Simulation summary

Task: estimate the DFT-r2SCAN result for cubic Co21Ge2B6 (Fm-3m, cubic).
Answer: plasma energy ħω_p 2.36 eV, v_F,rms 1.69 ×10⁵ m/s, ρλ 18.2 ×10⁻¹⁶ Ω m² and current spin polarization 47 %

Q: What does DFT-r2SCAN give for hexagonal VIrSi (P-6m2, hexagonal)?
A: The plasma energy ħω_p is 4.20 eV, the v_F,rms is 3.79 ×10⁵ m/s, the ρλ is 11.9 ×10⁻¹⁶ Ω m², the minimum plasma frequency is 3.22 eV, the Drude plasma energy (maximum over directions) is 4.61 eV and the resistivity × MFP along the best axis is 10.4 ×10⁻¹⁶ Ω m².

Task: estimate the DFT-r2SCAN result for orthorhombic CaPd4 (Imma, orthorhombic).
Answer: plasma energy ħω_p 4.00 eV, v_F,rms 3.60 ×10⁵ m/s, ρλ 13.3 ×10⁻¹⁶ Ω m², minimum plasma frequency 3.34 eV, Drude plasma energy (maximum over directions) 4.95 eV and resistivity × MFP along the best axis 9.26 ×10⁻¹⁶ Ω m²

Q: What does DFT-r2SCAN give for Ti8Mo2Fe (C2/m)?
A: The plasma energy ħω_p is 2.26 eV, the v_F,rms is 1.88 ×10⁵ m/s, the ρλ is 20.3 ×10⁻¹⁶ Ω m², the minimum plasma frequency is 1.93 eV, the Drude plasma energy (maximum over directions) is 2.53 eV and the resistivity × MFP along the best axis is 17.2 ×10⁻¹⁶ Ω m².

Q: What does DFT-r2SCAN give for tetragonal CeNiP2 (I-4m2, tetragonal)?
A: The plasma energy ħω_p is 2.14 eV, the v_F,rms is 2.46 ×10⁵ m/s, the ρλ is 27.8 ×10⁻¹⁶ Ω m², the minimum plasma frequency is 1.98 eV, the Drude plasma energy (maximum over directions) is 2.21 eV and the resistivity × MFP along the best axis is 25.9 ×10⁻¹⁶ Ω m².

Q: What does DFT-r2SCAN give for orthorhombic Zr2Ge (Pnma, orthorhombic)?
A: The plasma energy ħω_p is 2.71 eV, the v_F,rms is 2.85 ×10⁵ m/s, the ρλ is 20.9 ×10⁻¹⁶ Ω m², the minimum plasma frequency is 2.09 eV, the Drude plasma energy (maximum over directions) is 3.36 eV and the resistivity × MFP along the best axis is 13.8 ×10⁻¹⁶ Ω m².

Task: estimate the DFT-r2SCAN result for orthorhombic Au3SiBi (Imma, orthorhombic).
Answer: plasma energy ħω_p 5.58 eV, v_F,rms 9.49 ×10⁵ m/s, ρλ 15.5 ×10⁻¹⁶ Ω m², minimum plasma frequency 3.14 eV, Drude plasma energy (maximum over directions) 6.53 eV and resistivity × MFP along the best axis 11.5 ×10⁻¹⁶ Ω m²

Task: estimate the DFT-r2SCAN result for hexagonal BaCuZn (P-6m2, hexagonal).
Answer: plasma energy ħω_p 4.88 eV, v_F,rms 6.21 ×10⁵ m/s, ρλ 14.1 ×10⁻¹⁶ Ω m², minimum plasma frequency 4.05 eV, Drude plasma energy (maximum over directions) 5.24 eV and resistivity × MFP along the best axis 13.3 ×10⁻¹⁶ Ω m²

Task: estimate the DFT-r2SCAN result for tetragonal Ca2Cu6As5 (I4/mmm, tetragonal).
Answer: plasma energy ħω_p 3.28 eV, v_F,rms 5.73 ×10⁵ m/s, ρλ 27.7 ×10⁻¹⁶ Ω m², minimum plasma frequency 2.99 eV, Drude plasma energy (maximum over directions) 3.41 eV and resistivity × MFP along the best axis 26.2 ×10⁻¹⁶ Ω m²

Q: What does DFT-r2SCAN give for tetragonal ordered Hf0.5Ti1.5Zn (P4/mmm, tetragonal)?
A: The plasma energy ħω_p is 3.16 eV, the v_F,rms is 2.76 ×10⁵ m/s, the ρλ is 15.7 ×10⁻¹⁶ Ω m², the minimum plasma frequency is 1.66 eV, the Drude plasma energy (maximum over directions) is 3.69 eV and the resistivity × MFP along the best axis is 12.0 ×10⁻¹⁶ Ω m².

Q: What does DFT-r2SCAN give for Sc4Rh2Pd3 (P-3m1)?
A: The plasma energy ħω_p is 4.02 eV, the v_F,rms is 4.44 ×10⁵ m/s, the ρλ is 14.4 ×10⁻¹⁶ Ω m², the minimum plasma frequency is 3.67 eV, the Drude plasma energy (maximum over directions) is 4.64 eV and the resistivity × MFP along the best axis is 10.5 ×10⁻¹⁶ Ω m².

Task: estimate the DFT-r2SCAN result for Sc3AuO (I4/mcm).
Answer: plasma energy ħω_p 2.17 eV, v_F,rms 3.51 ×10⁵ m/s, ρλ 37.5 ×10⁻¹⁶ Ω m², minimum plasma frequency 2.01 eV, Drude plasma energy (maximum over directions) 2.46 eV and resistivity × MFP along the best axis 31.2 ×10⁻¹⁶ Ω m²

Q: What does DFT-r2SCAN give for CaPd4In2Al (R-3m)?
A: The plasma energy ħω_p is 6.04 eV, the v_F,rms is 8.64 ×10⁵ m/s, the ρλ is 12.5 ×10⁻¹⁶ Ω m², the minimum plasma frequency is 4.84 eV, the Drude plasma energy (maximum over directions) is 6.56 eV and the resistivity × MFP along the best axis is 10.6 ×10⁻¹⁶ Ω m².

Q: What does DFT-r2SCAN give for monoclinic Zr4Ru2In5 (P2/m, monoclinic)?
A: The plasma energy ħω_p is 2.99 eV, the v_F,rms is 3.57 ×10⁵ m/s, the ρλ is 21.8 ×10⁻¹⁶ Ω m², the minimum plasma frequency is 2.42 eV, the Drude plasma energy (maximum over directions) is 3.48 eV and the resistivity × MFP along the best axis is 17.0 ×10⁻¹⁶ Ω m².

Q: What does DFT-r2SCAN give for Sr3Pt2In3 (C2/m)?
A: The plasma energy ħω_p is 3.87 eV, the v_F,rms is 6.23 ×10⁵ m/s, the ρλ is 21.0 ×10⁻¹⁶ Ω m², the minimum plasma frequency is 3.15 eV, the Drude plasma energy (maximum over directions) is 4.45 eV and the resistivity × MFP along the best axis is 15.6 ×10⁻¹⁶ Ω m².

Task: estimate the DFT-r2SCAN result for CaMg4Pt2 (P42/mnm).
Answer: plasma energy ħω_p 5.10 eV, v_F,rms 7.31 ×10⁵ m/s, ρλ 15.0 ×10⁻¹⁶ Ω m², minimum plasma frequency 4.87 eV, Drude plasma energy (maximum over directions) 5.51 eV and resistivity × MFP along the best axis 12.6 ×10⁻¹⁶ Ω m²